Ti2HfCN2 (space group P3m1, No. 156), +1% biaxial strain in the (0001) plane | SevenNet-l3i5 (machine-learned potential) | E(ε) − E(0) 3.077 meV atom⁻¹ | mean in-plane stress σ∥ (positive = tensile) 4.606 GPa
marcasite-type osmium diphosphide, -1% uniaxial strain along [100] | GGA-PBEsol | E(ε) − E(0) 1.644 meV atom⁻¹ | uniaxial stress (tension positive) -3.577 GPa